{"formula": "amorphous In-Ga-Zn oxide (In:Ga:Zn = 4:1:1)", "case": "48 In atoms, defect-free, quenched sample 2", "xc": "r²SCAN", "remark": "such values missed their lab check, which had only other elements; a learned potential made the glass", "mean size of the quadrupole coupling C_Q of ¹¹⁵In (over all) [MHz]": 195, "mean size of the quadrupole coupling C_Q of ¹¹⁵In (over the 24 bonded to 5 O) [MHz]": 200, "mean size of the quadrupole coupling C_Q of ¹¹⁵In (over the 23 bonded to 6 O) [MHz]": 192}
{"formula": "reaction 5 Al(C2H5)3(g) + TiBr4(g) → TiAl(s) + 4 Al(C2H5)2Br(g) + 7/2 C2H4(g) + 7/2 C2H6(g)", "xc": "RPBE//rev-vdW-DF2", "remark": "this method missed its lab check, putting depositions too far uphill", "electronic reaction energy [eV]": -0.94, "reaction free energy with each gas at 1 bar (200 °C) [eV]": -4.05, "reaction free energy with each gas at 1 bar (300 °C) [eV]": -4.66, "reaction free energy with each gas at 1 bar (400 °C) [eV]": -5.26}
{"formula": "gaseous BMe(PH3)⁻", "case": "doublet, anion of: methyl(phosphine)boron", "xc": "ωB97X-D3(BJ)", "B-C distance [Å]": 1.617, "B-P distance [Å]": 1.833, "C-B-P angle [degrees]": 115}
{"formula": "monoclinic (P21/c) ZrO2 with Ge on 6.25% of cation sites, the dopants filling adjacent cation planes in turn, normal to the polar phase's b axis", "case": "supercell of Zr30Ge2O64, σij = 0 for all components", "xc": "HSE06 on r2SCAN+rVV10 geometries", "remark": "not checked against measurements", "highest filled level relative to the polar Pca21 phase's (aligned at the anions) [eV]": 0.02, "lowest empty level relative to the polar Pca21 phase's (aligned at the anions) [eV]": -0.31}